First-principles data

Sr2Pd3O8 (C2/m), 600 K by r2SCAN -> third- to second-order force ratio F3/F2 in percent at classical thermal displacements 20, four-phonon percentage of the total scattering rate of heat-carrying phonons 7, wave-like tunneling share of κL in percent 5
MnCu7 (Fm-3m), 300 K by r2SCAN -> third- to second-order force ratio F3/F2 in percent at classical thermal displacements 19, four-phonon percentage of the total scattering rate of heat-carrying phonons 14
Fe3(BO3)F3 (P6_3/m), 600 K by r2SCAN+U -> third- to second-order force ratio F3/F2 in percent at classical thermal displacements 25, four-phonon percentage of the total scattering rate of heat-carrying phonons 15, wave-like tunneling share of κL in percent 23
ilmenite NaBiO3 (R-3), at 300 K by r2SCAN -> third- to second-order force ratio F3/F2 in percent at classical thermal displacements 16, four-phonon percentage of the total scattering rate of heat-carrying phonons 8, wave-like tunneling share of κL in percent 4
olivine Co2SiO4, 300 K by r2SCAN+U -> third- to second-order force ratio F3/F2 in percent at classical thermal displacements 14, four-phonon percentage of the total scattering rate of heat-carrying phonons 6, wave-like tunneling share of κL in percent 8
SrRuO3 (P2_1/m), 300 K by r2SCAN -> third- to second-order force ratio F3/F2 in percent at classical thermal displacements 16, four-phonon percentage of the total scattering rate of heat-carrying phonons 14, wave-like tunneling share of κL in percent 2
NdYbS3 (Cmcm), at 300 K by r2SCAN -> third- to second-order force ratio F3/F2 in percent at classical thermal displacements 18, four-phonon percentage of the total scattering rate of heat-carrying phonons 10, wave-like tunneling share of κL in percent 4
stannite-type Cu2ZnSiS4, 600 K by r2SCAN -> third- to second-order force ratio F3/F2 in percent at classical thermal displacements 28, four-phonon percentage of the total scattering rate of heat-carrying phonons 23, wave-like tunneling share of κL in percent 6
Y(SeO3)F (P2_1/c), 300 K by r2SCAN -> third- to second-order force ratio F3/F2 in percent at classical thermal displacements 15, four-phonon percentage of the total scattering rate of heat-carrying phonons 7, wave-like tunneling share of κL in percent 12
CmHBr2 (P6_3/mmc), 300 K by r2SCAN+rVV10 -> third- to second-order force ratio F3/F2 in percent at classical thermal displacements 17, four-phonon percentage of the total scattering rate of heat-carrying phonons 6, wave-like tunneling share of κL in percent 0.00
matlockite-type BaBrF, 600 K by r2SCAN+rVV10 -> third- to second-order force ratio F3/F2 in percent at classical thermal displacements 28, four-phonon percentage of the total scattering rate of heat-carrying phonons 21, wave-like tunneling share of κL in percent 10
ScInS3 (Cmc2_1), 600 K by r2SCAN+rVV10 -> third- to second-order force ratio F3/F2 in percent at classical thermal displacements 28, four-phonon percentage of the total scattering rate of heat-carrying phonons 19, wave-like tunneling share of κL in percent 8
SrZnAs2O7 (P2_1/c), 600 K by r2SCAN -> third- to second-order force ratio F3/F2 in percent at classical thermal displacements 22, four-phonon percentage of the total scattering rate of heat-carrying phonons 13, wave-like tunneling share of κL in percent 40
CaTcO3 (Pnma), 300 K by r2SCAN -> third- to second-order force ratio F3/F2 in percent at classical thermal displacements 15, four-phonon percentage of the total scattering rate of heat-carrying phonons 8, wave-like tunneling share of κL in percent 5
stannite Cu2HgSnTe4, 300 K by r2SCAN+rVV10 -> third- to second-order force ratio F3/F2 in percent at classical thermal displacements 23, four-phonon percentage of the total scattering rate of heat-carrying phonons 22, wave-like tunneling share of κL in percent 3
RbV(HPO3)2 (Cmc21), at 300 K by r2SCAN+U -> third- to second-order force ratio F3/F2 in percent at classical thermal displacements 15, four-phonon percentage of the total scattering rate of heat-carrying phonons 19, wave-like tunneling share of κL in percent 18